With DFT-r2SCAN, we obtain for a (10-1)-oriented surface of alpha-ThC2 (space group C2/c) a work function of 2.2 eV. Experimentally, ThC2 (C2/c) has a work function of 3.5 eV (Richardson constant about 550 A/cm2K2).

With DFT-r2SCAN, we obtain for the (111) surface of Zr2BeSi (space group P21/m) a work function of 4.1 eV.

With DFT-r2SCAN, we obtain for a (201)-oriented surface of SrIr2O6 (strontium iridium oxide) (space group Pnma) a work function of 4.5 eV.

With DFT-r2SCAN, we obtain for a (01-12)-oriented surface of intermetallic Fe3Al2 (space group R-3m) a work function of 4.4 eV.